Computed values

Compound & System & Theory & Remark & log10 of the net rate per site in s⁻¹ at 150 °C, ignoring competing reactions & log10 of the net rate per site in s⁻¹ at 250 °C, ignoring competing reactions & log10 of the net rate per site in s⁻¹ at 350 °C, ignoring competing reactions \\
\hline
methylated amorphous SiO2 (a model of SiOCH), with 2.8 Si-CH3 and 1.4 OH per nm² & reaction O-H* + Ru(cymene)(chd) → O-Ru(chd)(cymene·H)* (Ru(cymene)(chd) = (1,3-cyclohexadiene)(p-cymene)ruthenium) at a full inhibitor layer of bis(dimethylamino)dimethylsilane (bound by SiMe2(NMe2)2 + H* → SiC4H12N* + C2H7N; 0.7 per nm²), 1.45 nm² cell, gas at 10 Pa & transition-state theory on ωB97M-V//r²SCAN+rVV10 & not checked against measurements; an unconfirmed saddle; one patch of a glass that a learned potential made; the product can fall back, so it assumes a further step that takes 1 s; the slab may have a lower form; with estimated vibrations & -19.7 & -19.0 & -18.6 \\